Simulation summary

| Compound | Symmetry | Theory | Result |
|---|---|---|---|
| C<sub>8</sub>H<sub>24</sub>InPSi<sub>2</sub> | P-1, no. 2 | r²SCAN+rVV10 | energy above hull 72 meV/atom; cohesive energy 3.91 eV/atom; density 1.51 g/cm³ |
| Zn<sub>4</sub>CuPt<sub>2</sub>Ba | R-3m, no. 166 | r²SCAN | quadrupole coupling size (Cu) 9.11 MHz; highest NQR line (Cu) 4.55 MHz |
| TaZrCrO<sub>6</sub> | P4<sub>2</sub>nm, no. 102 | r²SCAN+U | volume 11.5 Å³/atom |
| C<sub>28</sub>H<sub>26</sub>Si<sub>2</sub> | P-1, no. 2 | r²SCAN+rVV10 | elastic constant (C45) 2.7 GPa; elastic constant (C46) 0.3 GPa; elastic constant (C56) 0.7 GPa |